Q: What does PBEsol on rescaled r2SCAN geometries (VASP) give for a vacancy on the Se site at the (0001) I<sub>2</sub> SF in cadmium selenide in P6<sub>3</sub>mc, hexagonal (defect charge of 0) (remark: not checked against measurements)?
A: The segregation energy at the site closest to the fault plane (negative = bound) is 0.028 eV and the minimum segregation energy among sites near the fault, negative if attractive is -0.006 eV.